Relaxed structures from a DFT study of interstitial C near the interface of nitrided SiO2 on the polar faces of 4H-SiC

They can include metastable forms and reference structures, such as a clean host or a free molecule. Learned potentials proposed many of the starting structures, and made any amorphous part.

A periodic cell (C84H3N13O62Si122), relaxed in HSE06:
284
Lattice="11.0972 0 0 -0.4268 11.089 0 -0.4669 -0.38 26.8402" pbc="T T T"
C 8.028 0.696 0.623
C 0.377 8.097 0.737
C 2.068 2.078 0.754
C 6.351 6.565 0.754
C 10.162 2.938 0.869
C 1.256 5.091 0.889
C 3.393 7.337 0.885
N 8.445 8.809 0.943
N 5.057 1.414 0.98
N 7.143 3.633 1.012
N 4.233 4.32 1.015
N 9.298 5.848 1.026
N 5.462 9.59 0.955
N 2.53 10.288 1.016
N 10.602 10.99 0.965
Si 7.145 10.015 1.338
Si 1.646 0.339 1.433
Si 9.771 1.139 1.386
Si 6.724 1.93 1.408
Si 3.807 2.633 1.407
Si 3.011 5.633 1.436
Si 8.074 7.098 1.417
Si 5.026 7.871 1.394
Si 2.18 8.559 1.425
Si 10.102 9.328 1.38
Si 4.207 10.79 1.43
Si 0.812 3.361 1.467
Si 8.813 4.157 1.478
Si 5.88 4.813 1.453
Si -0.116 6.255 1.479
C 1.626 0.411 3.308
C 9.729 1.158 3.273
C 6.759 1.889 3.29
C 3.754 2.622 3.299
C 0.79 3.366 3.328
C 8.878 4.122 3.337
C 5.901 4.867 3.325
C 2.925 5.585 3.332
C -0.065 6.341 3.324
C 8.021 7.082 3.299
C 5.077 7.821 3.308
C 2.05 8.553 3.314
C 10.174 9.272 3.267
C 7.186 10.054 3.252
C 4.198 10.769 3.313
Si 6.327 0.17 3.93
Si 3.339 0.902 3.938
Si 0.347 1.638 3.928
Si 8.452 2.385 3.932
Si 5.468 3.127 3.927
Si 2.501 3.869 3.946
Si 10.595 4.599 3.942
Si 4.625 6.103 3.942
Si 1.656 6.827 3.939
Si 9.729 7.569 3.932
Si 6.755 8.325 3.928
Si 3.772 9.038 3.933
Si 0.776 9.77 3.932
Si 8.884 10.515 3.904
Si 7.595 5.362 3.951
C 6.319 0.167 5.825
C 3.33 0.902 5.828
C 0.338 1.638 5.814
C 8.451 2.381 5.818
C 5.47 3.123 5.816
C 2.484 3.86 5.83
C 10.589 4.605 5.821
C 7.594 5.355 5.831
C 4.619 6.089 5.83
C 1.625 6.82 5.829
C 9.726 7.564 5.817
C 6.749 8.311 5.827
C 3.755 9.036 5.83
C 0.762 9.769 5.821
C 8.877 10.509 5.8
Si 1.618 0.401 6.431
Si 9.728 1.139 6.425
Si 6.744 1.89 6.445
Si 3.764 2.629 6.438
Si 0.774 3.366 6.431
Si 8.871 4.116 6.427
Si 5.887 4.853 6.446
Si 2.913 5.59 6.438
Si -0.088 6.335 6.432
Si 5.038 7.81 6.45
Si 10.155 9.285 6.443
Si 7.17 10.027 6.447
Si 8.02 7.076 6.452
Si 2.046 8.542 6.453
Si 4.181 10.759 6.45
C 1.613 0.392 8.307
C 9.719 1.13 8.3
C 6.736 1.889 8.333
C 3.764 2.629 8.314
C 0.763 3.363 8.312
C 8.858 4.115 8.299
C 5.879 4.846 8.334
C 2.907 5.588 8.316
C -0.105 6.335 8.307
C 8.013 7.068 8.341
C 5.024 7.802 8.339
C 2.034 8.537 8.348
C 10.147 9.285 8.333
C 7.157 10.022 8.335
C 4.17 10.755 8.343
Si 2.063 2.105 8.905
Si 10.119 2.863 8.885
Si 1.191 5.121 8.902
Si -0.089 -0.079 8.956
Si 8.015 0.656 8.958
Si 5.026 1.393 8.962
Si 7.161 3.619 8.955
Si 4.172 4.352 8.964
Si 9.297 5.828 8.952
Si 6.3 6.57 8.964
Si 3.317 7.305 8.974
Si 0.32 8.047 8.971
Si 8.441 8.796 8.962
Si 5.448 9.519 8.971
Si 2.458 10.262 8.976
C 10.102 2.857 10.733
C 2.064 2.09 10.764
C 7.159 3.619 10.849
C 1.181 5.129 10.759
C -0.09 -0.072 10.859
C 8.009 0.656 10.853
C 5.013 1.388 10.855
C 4.165 4.35 10.868
C 9.29 5.82 10.851
C 6.293 6.565 10.857
C 3.298 7.294 10.877
C 0.298 8.04 10.876
C 8.435 8.801 10.851
C 5.434 9.505 10.868
C 2.442 10.253 10.883
Si 0.749 3.357 11.154
Si 8.008 7.068 11.443
Si 1.607 0.418 11.517
Si 9.727 1.167 11.457
Si 6.721 1.894 11.457
Si 3.721 2.622 11.472
Si 8.884 4.083 11.457
Si 5.88 4.841 11.488
Si 2.858 5.562 11.489
Si -0.104 6.296 11.495
Si 5.003 7.771 11.508
Si 2.002 8.519 11.497
Si 10.137 9.304 11.487
Si 7.14 10.02 11.469
Si 4.158 10.746 11.476
C 0.74 3.347 12.878
C 6.698 1.9 13.325
C 8.008 7.076 13.303
C 9.739 1.191 13.359
C 3.694 2.629 13.377
C 8.911 4.066 13.38
C 5.907 4.844 13.4
C 2.823 5.521 13.41
C -0.121 6.271 13.441
C 4.976 7.735 13.431
C 1.977 8.508 13.38
C 10.124 9.335 13.393
C 7.124 10.024 13.353
C 4.147 10.727 13.364
C 1.6 0.436 13.504
Si 6.268 0.173 13.948
Si 0.371 1.862 13.905
Si 2.22 3.758 13.884
Si -0.364 4.403 13.906
Si 7.662 5.349 13.919
Si 9.688 7.603 13.946
Si 3.692 8.998 13.943
Si 3.342 0.904 14.009
Si 8.416 2.372 13.954
Si 5.426 3.136 13.989
Si 4.54 5.968 14.044
Si 6.71 8.278 13.976
Si 8.814 10.571 13.96
Si 1.572 6.754 14.064
Si 0.726 9.763 14.079
C 0.752 3.327 15.191
O 7.918 5.489 15.532
H 6.727 8.273 15.456
O 3.639 0.968 15.634
O 8.387 2.189 15.597
O 3.483 8.947 15.567
O 8.56 10.748 15.598
N 6.307 0.408 15.689
N 5.364 3.092 15.747
O 4.45 5.634 15.668
N 9.504 7.809 15.653
N 1.62 6.812 15.838
N 0.735 9.444 15.829
Si 7.919 0.749 16.212
Si 5.061 1.455 16.283
H 0.742 3.299 16.279
Si 2.124 8.445 16.294
Si 8.954 6.367 16.402
O 10.31 5.464 16.643
Si 4.955 4.473 16.702
Si -0.624 8.785 16.696
Si 0.575 6.255 17.105
O 6.065 5.223 17.595
O 8.174 6.857 17.702
O 0.017 7.669 17.705
O 7.874 0.817 17.799
O 2.571 8.424 17.827
O 9.751 9.664 17.847
O 4.925 1.484 17.9
O 3.926 3.89 17.856
O 1.107 5.589 18.502
Si 6.867 6.301 18.457
Si 4.007 2.533 18.75
O 0.285 0.61 18.803
O 5.981 7.595 18.843
O 2.529 1.92 18.937
Si 10.002 10.452 19.226
Si 7.605 0.339 19.308
Si 2.443 8.792 19.378
O 6.036 10.27 19.414
O 2.046 10.36 19.452
Si 1.714 0.701 19.561
O 7.498 5.466 19.667
O 9.002 -0.257 19.811
Si 5.521 8.777 19.846
Si 0.662 6.267 19.93
O 3.921 8.708 20.02
O 10.124 6.122 20.148
O 1.405 7.728 20.063
O 7.4 1.685 20.185
O 4.628 2.691 20.225
O -0.39 9.815 20.581
Si 8.744 5.417 20.677
O 8.922 3.829 21.025
O 1.364 0.905 21.144
O 1.245 5.407 21.187
O 6.15 8.405 21.284
Si 7.878 2.642 21.411
Si 5.09 2.531 21.759
Si 0.184 10.714 21.824
O 6.496 3.327 21.945
O 8.142 6.228 21.932
O 5.432 1.011 22.24
O 7.654 10.294 22.239
O 8.563 1.751 22.576
Si 6.624 9.131 22.632
O 3.888 3.039 22.696
O 10.519 0.06 22.804
Si 1.156 5.647 22.767
O 1.271 9.993 22.777
Si 8.959 0.264 23.071
O 1.772 7.09 23.167
O -0.391 5.64 23.291
Si 7.338 6.451 23.294
O 5.356 9.763 23.398
O 5.836 5.913 23.527
Si 5.295 0.19 23.631
O 1.973 4.545 23.587
O 7.333 8.04 23.577
O 3.738 0.183 23.969
Si 3.175 3.568 24.032
Si 2.007 10.375 24.166
O 8.224 5.671 24.381
O 8.607 -0.061 24.633
Si 9.781 5.581 24.598
Si 2.34 7.459 24.631
O 3.752 6.803 24.822
O 6.139 0.822 24.87
O 4.308 4.301 24.912
Si 4.974 5.767 24.9
O 2.439 9.01 24.876
O 2.482 2.467 24.965
O 1.491 0.058 25.201
O -0.128 1.954 25.277
O 8.249 2.291 25.42
O 10.057 4.275 25.443
Si 7.598 0.792 25.597
O 1.081 6.936 25.62
O 10.01 6.947 25.577
Si 1.382 1.577 25.738
Si 9.72 2.759 25.897
O 5.93 6.095 26.153
C -0.012 7.263 26.216
H 0.809 4.684 26.639

A periodic cell (C84H3N13O62Si122, charge -1, net moment 1 μB), relaxed in HSE06:
284
Lattice="11.0972 0 0 -0.4268 11.089 0 -0.4669 -0.38 26.8402" pbc="T T T"
C 7.99 0.697 0.577
C 0.219 7.94 0.73
C 2.03 2.074 0.753
C 10.119 2.927 0.84
C 6.306 6.546 0.774
C 3.321 7.416 0.788
N 8.371 8.791 0.933
N 5.415 9.58 0.928
N 10.544 10.973 0.939
N 5.013 1.369 0.97
N 7.105 3.607 1.004
N 4.233 4.229 1.021
C 1.106 5.036 0.955
N 2.446 10.277 0.986
N 9.223 5.831 1.054
Si 2.921 5.529 1.181
Si 9.727 1.131 1.344
Si 10.049 9.285 1.327
Si 7.104 10.012 1.3
Si 1.579 0.339 1.397
Si 6.683 1.905 1.381
Si 3.771 2.587 1.409
Si 5.836 4.775 1.448
Si 8.024 7.082 1.438
Si 5.015 7.88 1.377
Si 2.003 8.573 1.375
Si 4.141 10.763 1.405
Si 0.742 3.324 1.49
Si 8.772 4.137 1.468
Si -0.188 6.251 1.529
C 9.683 1.136 3.25
C 2.881 5.563 3.235
C 10.126 9.243 3.243
C 7.132 10.037 3.228
C 1.574 0.385 3.289
C 6.712 1.862 3.273
C 3.712 2.588 3.3
C 0.74 3.326 3.347
C 8.831 4.093 3.336
C 5.862 4.841 3.321
C 7.974 7.067 3.316
C 5.006 7.793 3.272
C 1.991 8.514 3.272
C 4.14 10.739 3.293
C -0.131 6.299 3.371
Si 6.275 0.147 3.906
Si 3.284 0.875 3.923
Si 0.299 1.606 3.922
Si 8.407 2.358 3.915
Si 5.425 3.102 3.913
Si 2.461 3.859 3.906
Si 7.553 5.338 3.945
Si 4.557 6.063 3.894
Si 1.611 6.776 3.898
Si 9.686 7.546 3.938
Si 6.7 8.306 3.904
Si 3.708 9.013 3.901
Si 0.723 9.742 3.903
Si 8.839 10.491 3.874
Si 10.548 4.566 3.952
C 6.276 0.145 5.809
C 3.288 0.878 5.817
C 0.299 1.609 5.812
C 8.412 2.357 5.81
C 5.434 3.101 5.807
C 2.448 3.844 5.808
C 10.547 4.574 5.831
C 7.557 5.333 5.828
C 4.577 6.067 5.801
C 1.591 6.794 5.808
C 9.685 7.547 5.824
C 6.699 8.291 5.808
C 3.71 9.013 5.807
C 0.724 9.743 5.802
C 8.836 10.486 5.782
Si 1.58 0.374 6.418
Si 9.689 1.115 6.412
Si 6.706 1.868 6.43
Si 3.726 2.611 6.417
Si 0.741 3.342 6.418
Si 8.832 4.092 6.421
Si 5.848 4.834 6.427
Si 2.877 5.569 6.418
Si -0.123 6.312 6.417
Si 7.979 7.057 6.439
Si 4.993 7.786 6.427
Si 2.006 8.514 6.432
Si 10.117 9.265 6.43
Si 7.129 10.007 6.426
Si 4.14 10.735 6.431
C 1.585 0.371 8.299
C 9.689 1.111 8.293
C 6.706 1.871 8.323
C 3.734 2.612 8.302
C 0.738 3.344 8.306
C 8.827 4.097 8.296
C 5.847 4.83 8.322
C 2.879 5.57 8.305
C -0.131 6.317 8.3
C 7.982 7.052 8.333
C 4.993 7.783 8.325
C 2.005 8.517 8.336
C 10.119 9.269 8.326
C 7.127 10.004 8.322
C 4.14 10.735 8.33
Si -0.116 -0.097 8.946
Si 7.986 0.638 8.945
Si 4.997 1.375 8.947
Si 2.037 2.087 8.895
Si 10.094 2.846 8.874
Si 7.13 3.602 8.943
Si 1.166 5.105 8.895
Si 9.27 5.813 8.941
Si 4.144 4.336 8.953
Si 6.272 6.554 8.953
Si 3.288 7.285 8.963
Si 0.292 8.029 8.96
Si 8.412 8.78 8.951
Si 5.42 9.501 8.955
Si 2.43 10.241 8.963
C 10.086 2.844 10.724
C 7.988 0.643 10.843
C 4.993 1.375 10.844
C 2.047 2.076 10.757
C 7.139 3.607 10.84
C 1.167 5.118 10.759
C 9.274 5.81 10.844
C 8.415 8.789 10.845
C -0.108 -0.087 10.852
C 4.148 4.338 10.865
C 6.276 6.553 10.85
C 3.28 7.278 10.872
C 0.279 8.026 10.87
C 5.414 9.491 10.857
C 2.424 10.237 10.876
Si 0.734 3.344 11.147
Si 9.71 1.153 11.442
Si 6.7 1.883 11.446
Si 8.867 4.073 11.443
Si 7.991 7.056 11.441
Si 1.591 0.404 11.508
Si 3.706 2.61 11.467
Si 5.866 4.831 11.484
Si 2.846 5.549 11.495
Si -0.119 6.285 11.494
Si 4.986 7.759 11.499
Si 1.985 8.503 11.49
Si 10.118 9.29 11.482
Si 7.119 10.009 11.46
Si 4.14 10.735 11.466
C 0.735 3.338 12.872
C 9.728 1.181 13.341
C 6.685 1.895 13.315
C 8 7.069 13.306
C 7.11 10.019 13.346
C 3.689 2.623 13.377
C 8.905 4.059 13.363
C 5.907 4.841 13.4
C 2.826 5.511 13.433
C -0.127 6.261 13.448
C 4.969 7.73 13.422
C 1.968 8.494 13.375
C 10.112 9.323 13.391
C 4.138 10.722 13.356
C 1.593 0.427 13.497
Si 6.256 0.171 13.946
Si 0.36 1.85 13.895
Si 8.408 2.367 13.929
Si 2.211 3.745 13.887
Si -0.371 4.392 13.9
Si 7.666 5.342 13.926
Si 3.684 8.992 13.931
Si 8.803 10.564 13.948
Si 3.336 0.899 14.006
Si 5.423 3.138 13.994
Si 9.679 7.593 13.959
Si 6.7 8.274 13.972
Si 4.553 5.969 14.061
Si 1.568 6.743 14.082
Si 0.719 9.753 14.069
C 0.736 3.309 15.185
O 7.957 5.468 15.539
H 6.715 8.27 15.452
O 3.643 0.982 15.628
O 8.39 2.199 15.568
O 3.484 8.953 15.552
O 8.551 10.749 15.582
N 6.302 0.422 15.688
O 4.552 5.68 15.702
N 9.505 7.791 15.672
N 5.38 3.115 15.756
N 0.736 9.438 15.813
N 1.636 6.809 15.857
Si 7.922 0.764 16.192
Si 5.06 1.477 16.289
H 0.721 3.28 16.272
Si 2.129 8.45 16.287
Si 8.99 6.335 16.432
Si 5.021 4.504 16.743
O 10.362 5.459 16.687
Si -0.615 8.786 16.698
Si 0.615 6.267 17.166
O 6.126 5.194 17.721
O 0.036 7.691 17.713
O 7.915 0.873 17.769
O 3.936 3.932 17.846
O 8.226 6.778 17.753
O 2.584 8.453 17.813
O 9.79 9.701 17.834
O 4.907 1.517 17.901
Si 6.885 6.361 18.538
O 1.171 5.662 18.582
O 5.975 7.691 18.708
O 0.282 0.667 18.826
Si 4.004 2.582 18.755
O 2.518 1.99 18.948
Si 10.023 10.483 19.226
Si 7.63 0.392 19.275
O 6.031 10.355 19.321
Si 2.465 8.864 19.355
O 2.066 10.43 19.386
Si 1.721 0.753 19.571
Si 5.539 8.856 19.749
O 9.003 -0.255 19.773
O 7.451 5.826 19.945
Si 0.683 6.374 20.002
O 3.947 8.788 19.974
O 7.447 1.748 20.126
O 10.143 6.215 20.057
O 1.432 7.834 20.071
O 4.634 2.763 20.216
O -0.368 9.845 20.574
Si 8.829 5.535 20.749
O 8.932 3.908 20.872
O 1.411 0.901 21.163
O 6.21 8.481 21.156
Si 7.922 2.723 21.342
O 1.153 5.638 21.36
Si 5.144 2.587 21.74
Si 0.214 10.717 21.843
O 6.542 3.399 21.87
O 5.532 1.061 22.151
O 8.665 6.186 22.206
O 7.623 10.425 22.158
O 8.636 1.847 22.503
Si 6.623 9.215 22.518
O 3.986 3.016 22.745
O 10.525 0.089 22.777
O 1.271 9.97 22.808
Si 8.966 0.343 23.011
Si 1.342 5.796 22.96
O 2.291 7.044 23.297
O 5.355 9.831 23.292
O 7.377 8.166 23.432
Si 5.319 0.26 23.544
O 2.002 4.431 23.451
Si 7.844 6.638 23.506
O 6.596 5.655 23.732
O 3.749 0.288 23.816
O -0.021 6.037 23.781
Si 3.268 3.66 24.047
Si 2.092 10.402 24.149
O 4.629 7.226 24.291
O 8.613 0.012 24.571
Si 3.066 7.543 24.633
O 4.445 4.553 24.69
O 6.151 0.881 24.806
Si 5.373 5.862 24.763
O 8.77 6.65 24.805
O 2.721 9.104 24.84
O 1.575 0.157 25.148
O 2.652 2.569 25.072
Si 10.201 6.039 25.134
O -0.034 2.175 25.252
O 8.291 2.35 25.379
Si 7.61 0.861 25.542
O 9.927 4.47 25.489
Si 1.454 1.68 25.712
Si 9.744 2.908 25.865
O 2.463 5.357 26.176
O 6.048 6.068 26.21
C 2.731 6.665 26.186
O -0.213 7.104 26.185
H 0.58 4.617 26.714

A periodic cell (C84H3N13O62Si122, charge -2), relaxed in HSE06:
284
Lattice="11.0972 0 0 -0.4268 11.089 0 -0.4669 -0.38 26.8402" pbc="T T T"
C 8.019 0.682 0.587
C 2.059 2.042 0.745
C 0.168 7.911 0.724
C 6.401 6.503 0.802
C 10.16 2.921 0.852
C 1.254 5.038 0.927
C 3.455 7.188 0.93
N 5.049 1.351 0.981
N 7.131 3.581 1.03
N 4.239 4.234 1.037
N 8.401 8.772 0.951
N 5.44 9.53 0.956
N 2.501 10.276 0.987
N 10.579 10.946 0.958
N 9.283 5.78 1.069
Si 2.047 8.479 1.11
Si 9.768 1.111 1.347
Si 7.126 9.976 1.308
Si 1.628 0.3 1.401
Si 6.711 1.881 1.397
Si 3.798 2.56 1.402
Si 8.096 7.049 1.44
Si 5.082 7.806 1.409
Si 10.076 9.259 1.365
Si 4.162 10.726 1.406
Si 0.804 3.319 1.462
Si 8.807 4.113 1.483
Si 5.875 4.762 1.468
Si 3.002 5.507 1.478
Si -0.123 6.23 1.504
C 2.011 8.503 3.235
C 7.165 10.018 3.243
C 1.605 0.369 3.296
C 9.713 1.121 3.258
C 6.741 1.839 3.292
C 3.74 2.568 3.307
C 0.778 3.318 3.337
C 5.891 4.816 3.346
C 8.015 7.043 3.326
C 5.057 7.767 3.311
C 10.15 9.232 3.272
C 4.174 10.717 3.301
C 8.863 4.07 3.353
C 2.921 5.536 3.359
C -0.086 6.276 3.361
Si 6.302 0.12 3.913
Si 3.316 0.848 3.921
Si 0.332 1.59 3.914
Si 8.437 2.337 3.924
Si 5.454 3.077 3.925
Si 2.487 3.817 3.948
Si 10.584 4.552 3.95
Si 4.616 6.053 3.943
Si 1.635 6.801 3.906
Si 9.726 7.525 3.933
Si 6.74 8.288 3.917
Si 3.716 8.984 3.878
Si 0.767 9.714 3.891
Si 8.87 10.476 3.885
Si 7.589 5.318 3.953
C 6.301 0.127 5.821
C 3.315 0.862 5.824
C 0.324 1.599 5.814
C 8.437 2.34 5.822
C 5.458 3.083 5.822
C 2.472 3.82 5.838
C 10.577 4.559 5.836
C 7.584 5.316 5.84
C 4.61 6.051 5.837
C 1.616 6.784 5.824
C 9.716 7.528 5.829
C 6.734 8.276 5.825
C 3.735 8.994 5.809
C 0.749 9.731 5.809
C 8.861 10.474 5.796
Si 1.604 0.358 6.415
Si 9.715 1.101 6.415
Si 6.73 1.849 6.436
Si 3.752 2.588 6.43
Si 0.761 3.325 6.428
Si 8.86 4.076 6.424
Si 5.877 4.814 6.441
Si 2.9 5.556 6.428
Si -0.095 6.298 6.422
Si 8.01 7.042 6.443
Si 5.02 7.778 6.434
Si 2.032 8.505 6.433
Si 10.146 9.251 6.428
Si 7.156 9.992 6.434
Si 4.163 10.714 6.429
C 1.605 0.36 8.304
C 9.71 1.099 8.3
C 6.727 1.857 8.333
C 3.755 2.597 8.316
C 0.757 3.331 8.318
C 8.849 4.083 8.303
C 5.87 4.814 8.336
C 2.899 5.557 8.317
C -0.111 6.303 8.308
C 8.004 7.038 8.341
C 5.013 7.772 8.336
C 2.025 8.506 8.345
C 10.139 9.255 8.331
C 7.147 9.991 8.332
C 4.159 10.721 8.336
Si -0.096 -0.111 8.947
Si 8.006 0.625 8.949
Si 2.055 2.073 8.9
Si 10.113 2.833 8.88
Si 7.152 3.588 8.949
Si 1.185 5.092 8.901
Si 9.29 5.799 8.945
Si 5.016 1.36 8.952
Si 4.163 4.322 8.959
Si 6.291 6.542 8.957
Si 3.307 7.275 8.967
Si 0.312 8.017 8.962
Si 8.432 8.768 8.954
Si 5.438 9.49 8.96
Si 2.448 10.229 8.966
C 10.1 2.834 10.731
C 8.004 0.632 10.849
C 2.061 2.066 10.765
C 7.154 3.596 10.846
C 1.18 5.107 10.765
C 9.287 5.799 10.85
C 8.428 8.778 10.849
C -0.094 -0.098 10.855
C 5.007 1.364 10.851
C 4.161 4.327 10.872
C 6.288 6.543 10.855
C 3.293 7.269 10.879
C 0.292 8.015 10.875
C 5.427 9.482 10.864
C 2.436 10.227 10.882
Si 0.747 3.334 11.151
Si 9.724 1.143 11.445
Si 6.714 1.873 11.447
Si 8.881 4.063 11.447
Si 8.003 7.046 11.441
Si 1.604 0.394 11.511
Si 3.719 2.599 11.47
Si 5.878 4.821 11.485
Si 2.857 5.54 11.498
Si -0.106 6.275 11.496
Si 4.998 7.751 11.503
Si 1.997 8.494 11.495
Si 10.131 9.28 11.481
Si 7.132 9.998 11.461
Si 4.152 10.724 11.47
C 0.743 3.331 12.877
C 9.738 1.174 13.344
C 6.694 1.887 13.316
C 8.006 7.059 13.304
C 7.117 10.011 13.348
C 3.697 2.615 13.38
C 8.914 4.052 13.367
C 5.914 4.834 13.399
C 2.83 5.504 13.437
C 4.975 7.724 13.427
C 1.972 8.487 13.381
C 10.118 9.316 13.389
C 4.143 10.712 13.361
C 1.6 0.42 13.501
C -0.119 6.253 13.45
Si 6.261 0.164 13.945
Si 0.368 1.843 13.899
Si 8.416 2.36 13.928
Si 2.22 3.738 13.891
Si -0.363 4.385 13.904
Si 7.671 5.334 13.925
Si 3.686 8.984 13.94
Si 8.809 10.557 13.947
Si 3.343 0.891 14.009
Si 5.431 3.131 13.993
Si 9.684 7.584 13.953
Si 6.708 8.265 13.973
Si 4.557 5.963 14.056
Si 1.572 6.737 14.091
Si 0.721 9.747 14.07
C 0.744 3.303 15.19
O 7.951 5.461 15.539
H 6.723 8.261 15.453
O 3.647 0.978 15.632
O 8.395 2.196 15.566
O 3.475 8.946 15.561
O 8.549 10.748 15.579
N 6.301 0.418 15.683
O 4.544 5.677 15.693
N 9.497 7.787 15.658
N 5.385 3.113 15.753
N 0.724 9.44 15.814
N 1.625 6.809 15.868
Si 7.919 0.762 16.186
Si 5.064 1.476 16.289
H 0.73 3.276 16.278
Si 2.115 8.453 16.298
Si 8.974 6.342 16.43
Si 5.017 4.505 16.732
O 10.342 5.465 16.695
Si -0.637 8.789 16.687
Si 0.594 6.275 17.179
O 6.117 5.209 17.696
O 8.192 6.816 17.73
O 0.015 7.704 17.708
O 7.886 0.882 17.759
O 3.934 3.941 17.834
O 2.557 8.474 17.825
O 9.72 9.684 17.808
O 4.915 1.529 17.901
Si 6.859 6.38 18.523
O 1.134 5.673 18.596
O 0.255 0.655 18.69
Si 3.981 2.586 18.737
O 5.939 7.698 18.717
O 2.486 1.995 18.832
Si 9.98 10.508 19.171
Si 7.588 0.407 19.266
O 6.007 10.355 19.32
Si 2.423 8.887 19.371
O 2.035 10.459 19.384
Si 1.67 0.783 19.478
O 8.98 -0.206 19.753
Si 5.503 8.862 19.766
O 7.426 5.809 19.904
Si 0.647 6.383 20.025
O 3.911 8.81 19.977
O 7.386 1.765 20.101
O 10.099 6.235 20.078
O 1.38 7.857 20.064
O 4.548 2.748 20.222
O -0.4 9.907 20.519
Si 8.784 5.531 20.746
O 8.905 3.9 20.845
O 1.296 1.028 21.038
O 6.172 8.489 21.172
Si 7.866 2.741 21.316
O 1.122 5.632 21.355
Si 5.1 2.637 21.744
Si 0.589 -0.26 21.763
O 6.497 3.461 21.806
O 5.532 1.132 22.177
O 8.513 6.151 22.19
O 7.634 10.382 22.163
O 8.535 1.852 22.491
Si 6.595 9.209 22.546
O 10.488 0.176 22.721
O 3.967 3.119 22.749
O 1.272 10.129 22.668
Si 8.927 0.361 22.997
Si 1.317 5.88 22.965
O 2.291 7.122 23.175
O 5.345 9.883 23.294
O 1.927 4.477 23.469
Si 7.703 6.571 23.512
O 7.294 8.126 23.467
Si 5.306 0.309 23.562
O 6.398 5.655 23.719
O -0.116 6.117 23.695
O 3.735 0.396 23.8
Si 2.08 10.464 24.043
Si 3.186 3.694 24.05
O 4.443 7.157 24.545
O 8.601 0.037 24.56
O 2.705 9.144 24.577
Si 2.849 7.522 24.73
O 6.15 0.91 24.828
O 8.654 6.461 24.775
O 4.299 4.529 24.856
Si 5.255 5.829 24.857
O 1.55 0.152 25.091
O 2.579 2.584 25.054
Si 10.168 6.049 25.095
O -0.066 2.119 25.259
O 8.297 2.373 25.403
O 10.038 4.466 25.505
O 1.941 6.299 25.529
Si 7.615 0.88 25.556
Si 1.431 1.646 25.701
Si 9.763 2.92 25.877
O 6.084 5.961 26.237
O -0.483 7.195 26.17
C 2.405 7.326 26.473
H 0.856 4.703 26.679
